Computed values

Crystal, Symmetry, Case, Theory, "Bulk resistivity × MFP, c direction [10⁻¹⁶ Ω m²]"
rutile-type ruthenia, -, -, r2SCAN+D3(BJ), 14.71
tetragonal Ni2PdCuGe2, "P4mm, #99", -, r²SCAN, 17.54
trigonal Ru3Ge2, "P-3m1, #164", -, GGA-PBEsol, 7.245
AlB2-type HfB2, P6/mmm, -, r²SCAN, 23.22
rhombohedral Ti2WV2, "R-3m, #166", -, r²SCAN, 13.73
tetragonal Zn2Sr3Ca, "P4mm, #99", cell parameters taken from BaSr3Zn2, GGA-PBEsol, 22.50
NbTa2C2, R-3m, on the lattice of NbV2C2, GGA-PBEsol, 8.771
hexagonal IrRuNb, "P63/mmc, #194", -, r²SCAN, 12.41